Simulation summary

[DFT-LDA] PtAgMo (Cmmm): formation energy per atom = 0.1 eV atom⁻¹
[DFT (PBEsol)] Cu4PtSr (P-6m2): DOS within ~0.2 eV of EF = 0.279 states/eV per atom
[SevenNet-l3i5 (machine-learned potential)] Ni3Co3FeMn (Cccm): formation energy per atom = 0.0 eV atom⁻¹
[r2SCAN meta-GGA] InK2Br4Cl (I4mm): crystallographic density Dx = 3.171 g cm⁻³, nearest-neighbor distance averaged over all atoms = 2.800 Å, unit-cell edge length a = 7.872 Å, c-axis lattice parameter = 9.264 Å, average K-site bond length (10 nearest neighbors) = 3.693 Å
[MS1] Ti2C (dititanium carbide) (P-3m1): DOS within ~0.2 eV of EF = 0.718 states/eV per atom, mean carrier speed at the Fermi energy = 2.690 10⁵ m/s
[DFT-LDA] ordered Mg0.5Zn0.5Ag (P4/mmm) (remark: doubtful): mean carrier speed at the Fermi energy = 12.68 10⁵ m/s
[DFT (PBEsol)] GaCo3 (Cmcm): bulk modulus K = 211 GPa
[PET-OMAD-S (machine-learned potential)] Ag5Si3 (C2/m): G_VRH = 26.74 GPa, E_VRH = 73.78 GPa, isotropic Poisson ratio (VRH) = 0.380, longitudinal sound velocity vl (polycrystalline) = 4.208 km s⁻¹, isotropic aggregate VS = 1.854 km s⁻¹, elastic-constant Debye temperature TD = 244.1 K
[HSE06 hybrid DFT] Ga3Co6Fe (P2_1/m), uniaxial strain ε = +3% along [100]: computed band gap = 0.0 eV
[PET-OMat-S (machine-learned potential)] TiPt2Ni (I4/mmm): mean atomic volume = 14 Å3/atom
[CHGNet 0.3.0 (machine-learned potential)] Pt5Pd (C2/m), uniaxial strain ε = -1.5% along [010]: E(ε) − E(0) = 1.013 meV/atom, stress along the uniaxial loading direction (positive for tension) = -1.370 GPa
[r2SCAN meta-GGA] Al2NiSe4 (C2/m) (remark: not the ground state; doubtful): formation energy per atom = -0.7 eV atom⁻¹
[rev-vdW-DF2] ZrHfI4Cl2 (C2), +2% isotropic strain within the (001) plane: reflectivity R(λ = 589 nm) = 14.10 %, real part of the complex refractive index at 589 nm = 2.200, extinction coefficient κ (λ = 589 nm) = 0.070, real part of the complex refractive index at 193 nm = 2.212, extinction coefficient κ (λ = 193 nm) = 1.191
[mTASK] NbMo2PtTe8 (P2/m): DOS within ~0.4 eV of EF = 0.575 states/eV per atom
[M06-SX] FeNaCs2Br6 (Fm-3m) (remark: not the ground state): computed band gap = 2.8 eV
[DFT-LDA] RuPu (Pm-3m), uniaxial strain ε = +1.6% along [110] (remark: doubtful): DOS within ~0.2 eV of EF = 2.555 states/eV per atom, mean carrier speed at the Fermi energy = 1.612 10⁵ m/s, electron spin polarization in an energy window around EF = 80.41 %, maximum site-projected spin moment = 4.412 μ_B
[r2SCAN meta-GGA] Sn3Pd2 (P-3m1): DOS within ~0.2 eV of EF = 0.443 states/eV per atom
[rVV10] GeH3BCl5NSi (P2_1/m): harmonic mean of the directional hole effective masses = 2.370 m₀
[LAK] CrOCl (chromium(III) oxide chloride), sheet, ΔL/L0 = +1% along the in-plane direction orthogonal to a shortest lattice vector, other dimensions clamped: valence band maximum below the vacuum level = 6.8 eV
[r2SCAN meta-GGA] PdFe7 (I4/mmm): bulk modulus K = 181 GPa
[WC] Au4B (R-3m) (remark: doubtful: it includes the strain energy of another functional's geometry): formation energy per atom = 0.3 eV atom⁻¹
[TASK] Mg2Cd3S3Te2 (R3m): CBM effective mass = 0.27 m₀
[HSE06 hybrid DFT] Al3Mo2 (I4/mmm): computed band gap = 0.0 eV
[HSE06 hybrid DFT] GaAl3Ba2O8 (P3): computed band gap = 5.4 eV